Computed values

## MoSi₂ (molybdenum disilicide) (I4/mmm, No. 139), B atom occupying a Si lattice site
RPBE results
remark: not checked against measurements
E_f − E_f,min for B sites, Mo-rich limit bounded by zero native defect formation energy: 0.00 eV
E_f − E_f,min for B sites, Si-rich limit bounded by zero native defect formation energy: 0.66 eV
relative formation energy of B (most stable site = 0) at chemical potentials midway between the two limits: 0.00 eV

## an isolated pair of neutral Kr and I atoms, lowest electronic state found, classical scattering by the repulsive part of the potential, by centre-of-mass energy
scalar-relativistic MP2 results
remark: not checked against measurements
cross section for momentum transfer at an energy of 100 eV: 5.67 Å²
cross section for momentum transfer at an energy of 300 eV: 3.43 Å²
cross section for momentum transfer at an energy of 1000 eV: 1.85 Å²
cross section for momentum transfer at an energy of 3000 eV: 0.966 Å²

## reaction cyclo[CCHCH2CHCHCHCHCH]* → CHCHCHCHCHCH2CHC* on Al-terminated θ-CuAl2(001)
r2SCAN+rVV10//rev-vdW-DF2 results
remark: not checked against measurements
ΔrE for separately adsorbed species: -0.64 eV

## amorphous In₂O₃, O atom (neighbours In at 2.09 Å (which has 6 O), In at 2.15 Å (5 O), In at 2.17 Å (5 O), In at 2.22 Å (6 O)), pristine structure from quench run 4, 1 eV line broadening, absolute energy scale set by the measured peak of ZnO
LAK with a full core hole on r2SCAN geometries results
remark: not checked against measurements; a learned potential made the glass
O K-edge XAS peak cross-section (1st of 3 peaks): 0.70 Mb
peak absorption cross section at the oxygen K edge (2nd peak out of 3): 0.78 Mb
O K-edge XANES intensity at the top of peak 3 of 3 (as a cross section): 0.84 Mb

## free pair of neutral neon and sulfur atoms, lowest-energy spin-unrestricted solution found
scalar-relativistic r2SCAN results
net number of unpaired spins at a separation of 0.9 Å: 0.00
net number of unpaired spins at a separation of 1 Å: 0.00
net number of unpaired spins at a separation of 1.1 Å: 0.00
net number of unpaired spins at a separation of 1.2 Å: 0.00
net number of unpaired spins at a separation of 1.3 Å: 0.00
net number of unpaired spins at a separation of 1.4 Å: 0.00

## dissociative electron ionisation of an isolated FeBr(CO)₄ molecule into Fe(CO)₄⁺, atomic bromine and 2 outgoing electrons
PBE0-D3(BJ)//ωB97X-D3(BJ) results
remark: not checked against measurements; a ground state's spin is unsure
Eth (thermochemical, 0 K): 9.94 eV

## diamond cubic Si (Fd-3m), Be on Si's site, in its lowest form at each charge
DFT (r2SCAN) results
relaxation volume in charge state -2 with the Fermi level at the valence band maximum: -7.4 Å^3
V_rel (q = -2, EF = CBM): -1.8 Å^3
rate of change of the formation energy with equibiaxial tensile strain in (001), charge -2, Fermi level at the top of the valence band: 57 meV/%
formation energy change per unit tensile strain under [110] uniaxial stress, q = -2, EF at the valence band maximum: 27 meV/%

## Cu (Fm-3m), Al-O pair (Al on Cu's site and interstitial O), 108-site supercell, 4.05 Å apart, sharing 1 host neighbour, O beside 6 Cu
RPBE on rescaled r2SCAN geometries results
remark: not checked against measurements
E_bind (> 0 attractive, < 0 repulsive): 0.029 eV